Simulation summary

Within PET-MAD-S 1.6 (machine-learned potential), K$_2$LiGaF$_6$ in #225 is found to have a shear modulus (VRH average) of 30.65 GPa, an E$_{Hill}$ of 77.56 GPa, an elastic constant C$_{11}$ of 80.99 GPa, an elastic constant C$_{12}$ of 42.13 GPa, an elastic constant C$_{44}$ of 41.60 GPa and a ν$_{VRH}$ of 0.265.
Ti$_6$Mn$_5$Al in #71 was studied in SevenNet-0 (machine-learned potential), where its shear modulus (VRH average) equals 53.98 GPa, its E$_{Hill}$ equals 145.8 GPa, its ν$_{VRH}$ equals 0.350, its polycrystalline longitudinal sound velocity equals 6.281 km/s, its aggregate shear-wave velocity V$_S$ equals 3.017 km/s and its Debye temperature from elastic wave velocities equals 421.6 K.